Computed values

| Compound | Symmetry | System | Theory | Remark | Result |
|---|---|---|---|---|---|
| Ta | Im-3m, no. 229 | relaxed (112)[-1-11] shear, constant hydrostatic P = 4 GPa, stress and strain measured from the pressurized state | r²SCAN | past the first instability in r2SCAN | enthalpy change on shearing to 17.5% strain at constant pressure 83.3 meV atom⁻¹; enthalpy change on shearing to 19.3% strain at constant pressure 96.5 meV atom⁻¹; enthalpy change on shearing to 21% strain at constant pressure 109.4 meV atom⁻¹; enthalpy change on shearing to 22.8% strain at constant pressure 122.2 meV atom⁻¹; enthalpy change on shearing to 24.5% strain at constant pressure 134.5 meV atom⁻¹ |
| gaseous Ta(vinyl)F4⁻ | - | doublet, anion of: tetrafluoro(vinyl)tantalum | ωB97X-D3(BJ) | - | charge on the Ta atom from Hirshfeld population analysis (HPA) 0.65 e; vinyl ligand charge (Hirshfeld) -0.41 e; min. signed Hirshfeld charge on one F atom -0.34 e; most positive F net atomic charge by Hirshfeld partitioning -0.28 e; Hirshfeld spin population ρ_spin(Ta) 0.54; spin population on the CH=CH2 group (Hirshfeld) 0.36 |
| CpH adsorbed on Ir(211) | - | - | RPBE//rev-vdW-DF2 | the same calculation in rev-vdW-DF2 missed its lab check on binding energies | harmonic-oscillator adsorption free energy at 10 Pa, 200 °C -0.69 eV; harmonic-oscillator adsorption free energy at 10 Pa, 300 °C -0.41 eV; harmonic-oscillator adsorption free energy at 10 Pa, 400 °C -0.13 eV |
| pristine Mo(110) | - | triethylaluminium adsorbed, in-plane cell area 1.12 nm² | transition-state theory on r2SCAN+rVV10 | - | E_a(molecular desorption, 250 °C) in the Arrhenius rate law 2.63 eV; lg(A/s⁻¹) for desorption of the undissociated molecule, T = 250 °C 19.9; log10 of the rate coefficient for molecular desorption in s⁻¹ at 150 °C -11.4; log10 of the rate coefficient for molecular desorption in s⁻¹ at 250 °C -5.4; log10 of the rate coefficient for molecular desorption in s⁻¹ at 350 °C -1.4; log10 of the rate coefficient for molecular desorption in s⁻¹ at 450 °C 1.5 |
| OH-terminated a-MoO3 (4.1 OH/nm²) as a model for molybdenum native oxide | - | MoOF4 adsorbed, in-plane cell area 1.46 nm² | HSE06-D3(BJ)//r2SCAN+rVV10 | not checked against measurements; one patch of a glass that a learned potential made | molecular adsorption energy, E(surface + molecule) − E(surface) − E(molecule) -0.85 eV |
| α-N4Si3 | - | As substituting for Si (As_{Si}), substitutional on Wyckoff letter c (multiplicity 6), nitrogen coordination number 4, mean neighbour distance 1.74 Å | DD-RSH-CAM | - | As–N nearest-neighbour bond length for charge +1 1.76 angstrom; As off-site displacement, q = +1 0.01 angstrom; As–N nearest-neighbour bond length for charge -1 1.87 angstrom; As off-site displacement, q = -1 1.45 angstrom; As–N nearest-neighbour bond length for charge -3 1.90 angstrom; As off-site displacement, q = -3 1.71 angstrom |
| amorphous-phase InGaZnO4 | - | O atom (bonded to 2 In and 1 Ga; to 2 In, 1 Ga and 1 Zn without the defect; 2.52 Å from the defect) at an O vacancy holding one H (charge -1; as H on metal; the missing O was bonded to 2 Ga and 1 Zn; nearest metals In at 2.0 Å, In at 2.1 Å, In at 2.4 Å, Ga at 2.8 Å and Ga at 3.5 Å) | r²SCAN | such values missed their lab check; a learned potential made the glass; it may ionize in a larger cell; metals trap two of the electrons, and in HSE06 such forms are almost never as stable as charge +1 | ¹⁷O quadrupole coupling constant (C_Q) 5.49 MHz; η (EFG) 0.72 |
| free pair of neutral beryllium and lutetium atoms | - | lowest electronic state found, relative to the separated-atom limit | scalar-relativistic LDA | not checked against measurements | potential energy of interaction with the atoms 0.45 Å apart 623.3 eV; potential energy of interaction with the atoms 0.5 Å apart 453.4 eV; potential energy of interaction with the atoms 0.6 Å apart 255.0 eV; potential energy of interaction with the atoms 0.7 Å apart 152.8 eV; potential energy of interaction with the atoms 0.8 Å apart 94.33 eV; potential energy of interaction with the atoms 0.9 Å apart 58.79 eV |
| the aqueous half-reaction [Fe(H2O)6]³⁺ + e⁻ ⇌ [Fe(H2O)6]²⁺ | - | - | ωB97M-V/SMD//B3LYP-D4 with 12 explicit outer waters | the method's mean absolute error on like measurements is 0.19 V | standard redox potential (vs. SHE) 1.03 V |
| OZn | - | Si interstitial defect (Si_{i}), in the lowest-energy configuration along its migration path | HSE | a rival form or path lies close; not checked against measurements | P_min (q = +4, E_F at VBM), lowest principal value of the elastic dipole tensor P_ij (P > 0 for expansion) 13.9 eV; elastic dipole P_mid (intermediate eigenvalue, positive for outward expansion of the crystal), charge +4, E_F = VBM 19.1 eV; largest principal value of the elastic dipole tensor in charge state +4 with the Fermi level at the VBM (positive for lattice expansion) 21.5 eV |
| L12 Al3Sc | Pm-3m | Ir on Sc's site | GGA-PBEsol | not checked against measurements | defect relaxation volume -2.4 Å³; min. slope of formation energy vs. (001) in-plane biaxial tensile strain across orientational variants of the defect -6 meV/%; max. slope of formation energy vs. (001) in-plane biaxial tensile strain across orientational variants of the defect 76 meV/%; lowest slope of formation energy vs. tensile strain among defect orientations, uniaxial stress along [100] -36 meV/%; maximum ∂E_form/∂ε over orientations, uniaxial tension along [100] with lateral relaxation 31 meV/% |
| La-substituted m-phase Hf0.5Zr0.5O2 (P21/c) with a La cation fraction of 12.5% and a compensating O-vacancy fraction of 3.12% | - | zero external stress, random alloy modelled by one Hf14Zr14La4O62 SQS | r2SCAN+rVV10 | - | mean Born dynamical charge of La 4.28 e; mean Born dynamical charge of Hf 5.14 e; mean Born dynamical charge of Zr 5.19 e; mean Born dynamical charge of O -2.61 e |
| Ce:HfO2 in the non-polar Pbcn phase, 12.5% Ce on cation sites | - | zero external stress, random alloy modelled by one Hf28Ce4O64 SQS | GGA-PBEsol | - | min(a_pc, b_pc, c_pc) 4.990 angstrom; intermediate pseudo-cubic cell parameter 5.221 angstrom; largest pseudocubic lattice parameter 5.670 angstrom |
| gas-phase dissociative electron attachment e⁻ + SiMe3(NHSiMe3) → SiMe3⁻ + NHSiMe3 | - | - | r2SCAN-D4//ωB97X-D3(BJ) | not checked against measurements | thermodynamic threshold energy at 0 K 3.94 eV |
| unsupported 6-cation-layer (001) slab cleaved from ferroelectric o-HfO2 (Pca21) | - | P ∥ c, 1×2 supercell of area 52 Å², 2 OH⁻/H⁺ adsorbate pairs on the +/− polar faces, 2 Al on Hf sites plus 1 V_O, dopants in the first cation layer at the + face | LDA on r2SCAN+rVV10 geometries | not checked against measurements; includes a lasting rearrangement of the host | Al solution energy referenced to α-Al2O3 and m-HfO2 0.292 eV per Al |
| freestanding (110)-oriented monoclinic HfO2 (P21/c) thin film with a thickness of 8 cation layers | - | 4 H2O adsorbed on each surface per 38 Å² cell | r2SCAN on r2SCAN+rVV10 geometries | not checked against measurements; some molecules are loosely bound and turn easily; sensitive to the arrangement of H | vacuum-level difference ΔE_vac between the two sides (absolute value) 0.01 eV |
| O vacancy occupied by a single H atom in amorphous In-Ga-Zn-O (In:Ga:Zn = 1:3:2) | - | q = +1, d(H–Ga) = 1.80 Å, d(H–In) = 2.04, 2.25 Å, nearest H···O = 2.38 Å | r²SCAN | a learned potential made the glass; this method's wavenumbers just missed their lab check | wavenumber of the stiffest harmonic H mode 1213 cm-1; Bader charge of H -0.49 e |
| O interstitial in amorphous In-Ga-Zn-O (In:Ga:Zn = 3:2:1) | - | at a site where it rests at charge 0 as a peroxide ion, with O bonded to In at 2.35 Å, In at 2.38 Å, In at 2.44 Å, and O bonded to In at 2.13 Å, In at 2.17 Å, In at 2.43 Å | HSE | a learned potential made the glass; not checked against measurements, and a related check on crystals missed; one site in one model | (0/2-) thermodynamic transition level above the valence band edge 1.34 eV |
| RuO on Si/Ru(0001) at an Si precoverage of 15.7 atoms/nm² | - | slab cell with a surface area of 1.02 nm² | RPBE//rev-vdW-DF2 | the same calculation in rev-vdW-DF2 missed its lab check on clean surfaces; the layer is metastable | reaction energy of formation from solid ruthenium, gaseous H2O and gaseous H2 0.05 eV; E_ads − E_ads(clean surface), positive if weaker -1.15 eV |
| Ag_Si in MoSi2(112) (tetragonal phase, Si termination, depth 0.5 Å) | - | - | rev-vdW-DF2 | this method missed its lab check on pure metals | formation energy of substitutional Ag on the Si site (referenced to the elemental solids) 0.55 eV; energy of the impurity at this site relative to the same kind of site 4.4 Å deep (negative means more stable here) -2.37 eV |
| 4H-CSi | P63mc, no. 186 | F-vacancy pair (F_{C}–V_{C}), 4H polytype, charge +2, spin 1/2, on the quasi-cubic site of C and the quasi-cubic site of C, about C1 symmetry, nucleus: F with 2 Si at 1.88 to 1.90 Å, part of the defect, 3.73 Å from the atom with the most spin | DD-PBE0 on HSE06 geometries | - | N↑ − N↓ in the atom's Voronoi cell -0.003 electrons |
| amorphous In-Zn-O with In:Zn = 1:5 | - | O atom (bonded to 2 In and 2 Zn; 3.16 Å from the defect) at an O vacancy (charge 0; the missing O was bonded to 3 In; nearest metals In at 1.8 Å, In at 1.9 Å, In at 2.3 Å, Zn at 3.1 Å and Zn at 3.2 Å) | r²SCAN | such values missed their lab check; a learned potential made the glass | ¹⁷O quadrupole coupling constant (C_Q) -2.63 MHz; η (EFG) 0.62 |
| [GaCl3(H2O)] in water | - | T-4 geometry, singlet spin state | B3LYP-D4/C-PCM with no outer waters | - | bond distance d(O–H) for the H with the most positive atomic charge 0.976 angstrom; zero-point energy 75.3 kJ/mol; Ga coordination number 4 |
| H-passivated diamond(111) with a single H on each top-layer C | - | band of the antisymmetric deformation of CH3 bonded to Si (6 modes per cell) at the reacting site after the step C-H* + SiMe3(NMe2) → C-SiMe3* + HNMe2, 0.9 nm² per periodic cell | rev-vdW-DF2 | the product may have lower forms | intensity-weighted harmonic frequency ΣI_iω_i/ΣI_i 1416 cm-1 |